Calculated properties

With DFT-PBEsol, we obtain for the band of the antisymmetric Si-Cl stretch of Cl bonded to Si (2 modes per cell) at the reacting site after the step SiCl2(g) + Cl* → SiCl3* (at a surface Ge atom next to Si) on Cl-covered Si(001)-2×1 (2.4 nm² cell) (remark: the product may have lower forms) an intensity-weighted band center in the harmonic approximation of 578 cm^-1.